Formula & Symmetry & Method & Remark & ΔH_f [eV per atom] \\
\hline
orthorhombic P2S2Se & Immm, no. 71 & r²SCAN & - & 0.2 \\
hexagonal Mo4InAlC2 & P-6m2, no. 187 & HSE & doubtful: it includes the strain energy of another functional's geometry & -0.1 \\
tetragonal Cu4Ga & I-42m, no. 121 & LDA & doubtful: it includes the strain energy of another functional's geometry & 0.3 \\
rhombohedral Pt4Cu3 & R3, no. 146 & WC & doubtful: it includes the strain energy of another functional's geometry & -0.1 \\